## Ir4Pd4GeSi7 (Pm)
PET-OMat-S (machine-learned potential) results
volume per atom: 15.0 Å³/atom

## Sr2ZrRuO6 (P4/mbm), under uniaxial strain of +2% in the [110] direction
DFT (PBE) results
calculated band gap: 0.00 eV

## AlB2N3 (P63mc)
DFT (LDA) results
remark: without LO-TO splitting
highest Γ-point phonon frequency: 1255 cm^-1

## Au3AgSn4 (R3)
DFT (r2SCAN) results
near-Fermi-level density of states (DOS, window half-width ≈ 0.2 eV): 0.437 states/eV per atom

## SnSeTe, nanosheet
DFT (PBEsol) results
near-Fermi-level density of states (DOS, window half-width ≈ 0.2 eV): 0.402 states/eV per atom

## HfTa5C6 (P-3m1), under uniaxial strain of +1.2% in the [0001] direction
PET-OMat-S (machine-learned potential) results
volume per atom: 11.5 Å³/atom

## SnSi4C5 (R3m), biaxially strained by -1.5% in the (10-10) plane
DFT (PBEsol) results
CBM effective mass: 0.36 m₀

## Rb2KCo2O4 (Fdd2)
DFT (r2SCAN) results
magnetic moment: 0.11 μB/atom

## RuO2 (Pa-3)
SevenNet-l3i5 (machine-learned potential) results
formation energy from the elements: -0.92 eV per atom
experimental value: RuO2 (P42/mnm): formation enthalpy = -305 kJ/mol, or -1.054 eV/atom

## ScAlSb2 (P3m1)
DFT (LDA) results
bulk modulus B: 50 GPa

## ScBN2 (Pmm2), using the AlBN2 cell parameters
r²SCAN+rVV10 results
calculated band gap: 0.00 eV

## InAlN2 (R3m), using the InGaN2 cell parameters
MS2 results
calculated smallest valence-to-conduction band gap at the same k-point: 0.776 eV
experimental value: Al0.5In0.5N (alloy, wurtzite, P63mc): optical gap = 2.56 eV (film, sputtered on sapphire, degenerate n-type 10^20-10^21 cm-3, Burstein-Moss shifted)

## PdTa2S5Se, nanosheet, uniaxially strained by +3% along a shortest lattice vector
PW91 results
calculated band gap: 0.00 eV

## WC-type MoN (P-6m2)
DFT (r2SCAN) results
minimum optical phonon frequency ω_min at the Γ point (imaginary modes negative): 495.6 cm^-1

## Li3Zr2Ir3B (R3m)
WC results
remark: doubtful: it includes the strain energy of another functional's geometry
formation energy from the elements: -0.38 eV per atom

## YScAlN3 (Imm2), P = 4 GPa
BLYP results
calculated band gap: 0.72 eV